Si dangling bond (backed by three C) with added SH near the interface of SiO2 on the polar faces of 4H-SiC, d = 0.8 Å into 4H-SiC, interface 1: SiO<sub>2</sub>/Si-face 4H-SiC(0001); r2SCAN (remark: one site in one model; one charge is only metastable; a lower structure may be missing; the passivant also bonds to other atoms; the same calculation in HSE06 missed its lab check); ε(+1/0) − E<sub>VBM</sub>, 4H-SiC -0.11 eV